First-principles data

ordered In0.75Al0.25Sb (P-43m, #215), C replacing Sb, in the growth limit that most favours this defect / r²SCAN+rVV10 with HSE06 band edges / formation energy at the VBM for charge state 0: 3.02 eV / formation energy at the VBM for charge state -1: 3.05 eV
alpha-Al2O3, complex formed by C replacing Al and C replacing O / hybrid DFT (HSE06) (remark: C_Al–C_O(+5) may not be converged; the host may rearrange around C_Al–C_O(+4); the host may rearrange around C_Al–C_O(+5); a level of C_Al–C_O may be missing) / (5+/4+) thermodynamic transition level above the valence band edge: 1.23 eV / (5+/4+) thermodynamic transition level below the conduction band edge: 6.88 eV
WOF4 (I4), self-trapped hole / r²SCAN+rVV10 / trapping energy: 1.14 eV / level position above the VBM: 3.24 eV / structural distortion energy ΔE_dist: 2.10 eV / migration barrier: 0.67 eV
Na3SbO3 (I-43m, #217), Na interstitial, in the growth limit that most favours this defect / r²SCAN with HSE06 band edges / formation energy at the VBM for charge state +1: -0.72 eV
LaTe2 (P4/nmm) / r²SCAN+rVV10 / smallest tellurium–tellurium separation d_min: 3.22 Å / minimum La–Te interatomic distance: 3.32 Å
intermetallic PtHg2 (100) surface (P4/mmm, #123), a half layer of Hg termination above PtHg / DFT (r2SCAN) / surface energy σ: 0.64 J m-2
AgIn3P2Se2 (P-4m2), Sr on Ag's site / r²SCAN+rVV10 with HSE06 band edges / (+/0) thermodynamic transition level above the valence band edge: 0.93 eV / (+/0) thermodynamic transition level below the conduction band edge: 0.01 eV
Sb2S3 (P-1), S vacancy, site 2i at 0.28 0.43 0.61 / hybrid DFT (HSE06) (remark: further charges may be stable; From another starting structure this defect rearranged the whole cell, so a lower form exists, its energies are upper limits, and its levels may be wrong) / (2+/0) thermodynamic transition level above the valence band edge: 0.55 eV / (2+/0) thermodynamic transition level below the conduction band edge: 1.89 eV / (0/2−) thermodynamic transition level above the valence band edge: 2.42 eV / (0/2−) thermodynamic transition level below the conduction band edge: 0.02 eV
magnesium silver antimonide (MgAgSb) (I-4c2, #120), Ag-on-Mg antisite defect / r²SCAN with HSE06 band edges / (0/−) thermodynamic transition level above the valence band edge: 0.00 eV / (0/−) thermodynamic transition level below the conduction band edge: 0.29 eV
calcium tungsten oxide (CaWO4) (I4_1/amd, #141), (100) slab, O termination above CaWO2, from the bulk band edges / hybrid DFT (HSE06) / E_vac − E_CBM: 2.93 eV
ordered MgSn0.5Ge0.5N2 (Pmn2_1, #31), Mg-on-Sn antisite defect / hybrid DFT (HSE06) / (0/−) thermodynamic transition level above the valence band edge: 0.86 eV / (0/−) thermodynamic transition level below the conduction band edge: 1.87 eV / (−/2−) thermodynamic transition level above the valence band edge: 1.39 eV / (−/2−) thermodynamic transition level below the conduction band edge: 1.34 eV
gallium phosphide (GaP), complex formed by N replacing P and S replacing P / DFT (r2SCAN) / binding energy Eb (positive means attraction) for (N_{P}-S_{P})⁺ formed from N_{P}⁰ + S_{P}⁺: 0.03 eV
rutile GeO2 (P42/mnm), As on Ge's site next to a vacancy of Ge / PBE0 (remark: As_Ge–v_Ge can rearrange into a lower defect; v_Ge(-4) may not be converged; v_Ge can rearrange into a lower defect) / binding energy Eb (positive means attraction) for (As_{Ge}-V_{Ge})³⁻ formed from As_{Ge}⁺ + V_{Ge}⁴⁻: 1.88 eV
strontium ruthenium boride (SrRuB) (P4/nmm, #129) / r²SCAN+rVV10 / E_form: -0.31 eV/atom
calcium phosphide (CaP) (P-62m, #189), As replacing P, Wyckoff site 4h, x = 1/3, y = 2/3, z = 0.2, optimal growth conditions for forming this defect / r²SCAN with HSE06 band edges / formation energy at the VBM for charge state +1: 0.56 eV / formation energy at the VBM for charge state 0: 0.21 eV / formation energy at the VBM for charge state -1: 1.19 eV / formation energy at the VBM for charge state -2: 2.22 eV
Ca4Fe9O17 (C2), (100) surface, ending in FeO over 2 O, FeO and CaO and, on the other side, ending in 2 O over Ca / DFT (r2SCAN) / mean specific surface energy: 1.24 J m-2 / mean tensile surface stress averaged over in-plane directions: 0.6 N/m